DFT results

1. Bi2 O6 Sr1 (space group #162): DFT-PBEsol hole conductivity effective mass (directional harmonic mean) 3.651 m_0